{"compound": "WMoN2", "space_group": "P-6m2", "system": "strained +2.4% in shear between [1-100] and [0001]", "method": "optB88-vdW", "theoretical band gap [eV]": 0.0}